Calculated properties

1. SnPbI4 in R-3m, rhombohedral, +1.5% biaxial strain parallel to (0001), zero out-of-plane strain: r2SCAN+rVV10 calculated energy gap 2.23 eV
2. Ca3SiS in P3m1, trigonal: WC (remark: doubtful) hole conductivity effective mass (directional harmonic mean) 0.728 m₀
3. VNiNa2O4 in Imma, orthorhombic: PBE+U total magnetic moment per atom 0.38 Bohr magnetons per atom
4. HfZrO4 in P-4m2: r2SCAN (remark: doubtful: it includes the strain energy of another functional's geometry) ΔHf -3.83 eV atom⁻¹
5. hexagonal BN, (0001) biaxial strain, ε = +1.2%: vdW-DF-cx E_strained − E_unstrained 8.452 meV/atom, ⟨σ∥⟩ (tension positive) 12.70 GPa
6. Ba2CsPI2 in P-6m2, hexagonal: LDA ΔHf -1.59 eV atom⁻¹
7. HfPtSe4 in P2/m: PBE+D3(BJ) (remark: without LO-TO splitting) highest phonon wavenumber at q = 0 (without LO–TO splitting) 224 cm^-1
8. WNi2CoO6 in R3, rhombohedral: LAK total magnetic moment per atom 0.30 Bohr magnetons per atom
9. GeSi3O8 in Cmmm, orthorhombic, -1.5% uniaxial deformation along [010]: PET-OMat-S (machine-learned potential) average volume per atom 8.3 Å³/atom
10. AlGa2As2Sb in P3m1, trigonal: PBEsol second-order elastic constant C44 32.42 GPa, Poisson's ratio (Hill) 0.260, empirical-model Hv 5.402 GPa, longitudinal wave velocity of the polycrystalline aggregate 4.743 km s⁻¹, transverse elastic wave velocity in the polycrystal 2.700 km s⁻¹, Debye temperature derived from elastic moduli 306.8 K
11. VHfO4 in P-4m2, tetragonal: PBE (remark: doubtful: it includes the strain energy of another functional's geometry) ΔHf -2.78 eV atom⁻¹
12. BiNbSe4 in P-6m2, -2.4% biaxial strain in the (0001) plane: PBE+D3(BJ) lattice parameter along the a axis 3.480 angstrom, length of lattice vector c 13.32 angstrom, ρ_calc 7.340 g/cc, mean nearest-neighbor separation 2.747 angstrom, smallest first-neighbour distance of selenium 2.607 angstrom, distance from selenium to the furthest atom in its first coordination sphere 2.886 angstrom